We ran LDA on rhombohedral At2Cd (R-3m) (remark: doubtful) and found that its hole effective mass mh* harmonically averaged over directions is 0.748 m₀.
We ran PBEsol on Sc2GaAlN4 (P4mm) (remark: doubtful: the gap is so narrow that the bands may be inverted) and found that its hole effective mass mh* harmonically averaged over directions is 0.363 m₀.
When monoclinic calcium lanthanum niobium oxide (Ca2LaNbO6) (C2/m) is calculated with r²SCAN, the hole effective mass mh* harmonically averaged over directions is 2.252 m₀.
We ran PBEsol+D3(BJ) on monoclinic magnesium zinc cadmium selenide (MgZnCd2Se4) (Cm) and found that its hole effective mass mh* harmonically averaged over directions is 0.247 m₀.